DFT-LDA run on CdHgSSe [P3m1], (11-20) surface, 8.5 Å film (remark: doubtful: it includes the strain energy of another functional's geometry) finished: surface energy = 0.38 J/m²
DFT-LDA run on (010) PtTiSi2 surface [Pmc2_1, #26], 18.7 Å thick film (remark: doubtful: it includes the strain energy of another functional's geometry) finished: surface energy = 1.68 J/m²
DFT (PBE) run on ZrTiSi2 [Pmc21], (010) surface, 10.3 Å film (remark: doubtful: it includes the strain energy of another functional's geometry) finished: surface energy = 2.24 J/m²
DFT (PBE) run on CoB [Pnma], (001) surface, 7.8 Å film (remark: doubtful: it includes the strain energy of another functional's geometry) finished: surface energy = 3.11 J/m²
DFT (PBE) run on MnZn [Pm-3m], (110) surface, 10.4 Å film (remark: doubtful: it includes the strain energy of another functional's geometry) finished: surface energy = 1.53 J/m²
DFT-LDA run on rock-salt InN [Fm-3m], (001) surface, 9.3 Å film (remark: doubtful: it includes the strain energy of another functional's geometry) finished: surface energy = 1.07 J/m²
DFT-LDA run on Pb5Se3Te2 [C2/m], (100) surface, 12.7 Å film (remark: doubtful: it includes the strain energy of another functional's geometry) finished: surface energy = 0.49 J/m²
DFT (PBEsol) run on (11-20) ZnSiP2 surface [P3m1, #156], 3.7 Å thick film finished: surface energy = 0.54 J/m²